Within PBEsol, Ni2PtPd (space group C2/m) (-3% biaxial strain in the (001) plane) is found to have an a of 8.235 Å, a lattice parameter b of 2.586 Å, a c of 4.752 Å, a density of 13.92 g/cm3, an average nearest-neighbor distance of 2.530 Å and a minimum first-shell coordination distance d_min of Pt of 2.530 Å. RuCoSi2Sb2 (space group R3m) ((0001) plane strained biaxially by -1%) was studied in PBEsol, where its a equals 4.118 Å, its c equals 20.96 Å, its density equals 7.440 g/cm3, its average nearest-neighbor distance equals 2.512 Å, its minimum first-shell coordination distance d_min of Co equals 2.486 Å and its longest Co bond length in the first coordination shell equals 2.606 Å. Within PBEsol, WMo2 (space group P-3m1) is found to have an a of 2.975 Å, a c of 12.44 Å, a density of 13.10 g/cm3 and an average nearest-neighbor distance of 2.687 Å. Within PBE+D3(BJ), NbMoS4 (space group P-6m2) is found to have an a of 3.223 Å, a c of 11.95 Å, a density of 4.898 g/cm3, an average nearest-neighbor distance of 2.432 Å, a minimum first-shell coordination distance d_min of Mo of 2.414 Å and a longest Mo bond length in the first coordination shell of 2.414 Å. Within r²SCAN, PtGe3Se3Te (space group P4/mmm) (ε_[110] = +2%, uniaxial) is found to have an a of 5.616 Å, a c of 5.496 Å, a density of 7.451 g/cm3, an average nearest-neighbor distance of 2.748 Å, a minimum first-shell coordination distance d_min of Pt of 2.748 Å and a longest Pt bond length in the first coordination shell of 2.808 Å. WMoC (space group Pnc2) (+2% uniaxial strain along [100]) was studied in r²SCAN, where its a equals 5.321 Å, its lattice parameter b equals 4.690 Å, its c equals 6.048 Å, its density equals 12.84 g/cm3, its average nearest-neighbor distance equals 2.106 Å and its minimum first-shell coordination distance d_min of W equals 2.105 Å. GeSiO4 (space group P21) was studied in LDA, where its a equals 4.863 Å, its lattice parameter b equals 4.890 Å, its c equals 6.865 Å, its density equals 3.350 g/cm3, its average nearest-neighbor distance equals 1.667 Å and its conventional unit-cell parameter β equals 90.11 deg. Within PBE, Sc2InAl2N5 (space group R-3m) is found to have an a of 3.104 Å, a c of 38.10 Å, a density of 5.151 g/cm3, an average nearest-neighbor distance of 2.166 Å, a minimum first-shell coordination distance d_min of Sc of 2.227 Å and a longest Sc bond length in the first coordination shell of 2.228 Å. NiFe (space group R-3m) (ε_[0001] = +0.5%, uniaxial) was studied in PBEsol, where its a equals 2.470 Å, its c equals 12.27 Å, its density equals 8.803 g/cm3, its average nearest-neighbor distance equals 2.470 Å, its minimum first-shell coordination distance d_min of Fe equals 2.470 Å and its longest Fe bond length in the first coordination shell equals 2.493 Å. Experiment gives unstrained NiFe (tetrataenite, P4/mmm) a density of 8.275 g/cm³ (calculated from cell). YScFe4 (space group F-43m) was studied in PBEsol, where its a equals 6.987 Å, its density equals 6.955 g/cm3, its average nearest-neighbor distance equals 2.606 Å, its minimum first-shell coordination distance d_min of Fe equals 2.461 Å and its longest Fe bond length in the first coordination shell equals 2.480 Å. TiMo3Ge8 (space group Pm) (-1% uniaxial strain along [100]) was studied in PBEsol, where its a equals 6.307 Å, its lattice parameter b equals 3.428 Å, its c equals 8.659 Å, its density equals 8.131 g/cm3, its average nearest-neighbor distance equals 2.583 Å and its minimum first-shell coordination distance d_min of Mo equals 2.551 Å. Within PBE, SnPbSi6 (space group R3m) (-1% biaxial strain in the (0001) plane) is found to have an a of 8.136 Å, a c of 10.00 Å, a density of 4.295 g/cm3, an average nearest-neighbor distance of 2.449 Å, a minimum first-shell coordination distance d_min of Pb of 2.607 Å and a longest Pb bond length in the first coordination shell of 2.758 Å. Within PBE, DyNi5Sn (space group P63/mmc) is found to have an a of 4.860 Å and a c of 19.52 Å. Within PBE, BaSr2Ti2SnO9 (space group P3m1) (+3% biaxial strain in the (11-20) plane) is found to have an a of 5.793 Å, a c of 7.190 Å, a density of 5.458 g/cm3, an average nearest-neighbor distance of 2.107 Å, a minimum first-shell coordination distance d_min of Ba of 2.800 Å and a longest Ba bond length in the first coordination shell of 3.102 Å. Within PBE, ordered W0.5Mo0.5 (space group Cmmm) ((010) plane strained biaxially by -0.75%) is found to have an a of 3.143 Å, a lattice parameter b of 4.518 Å, a c of 4.453 Å, a density of 14.70 g/cm3, an average nearest-neighbor distance of 2.725 Å and a minimum first-shell coordination distance d_min of W of 2.725 Å. InAlO3 (space group Pm-3m) was studied in PBE, where its a equals 3.718 Å, its density equals 6.133 g/cm3 and its average nearest-neighbor distance equals 2.013 Å.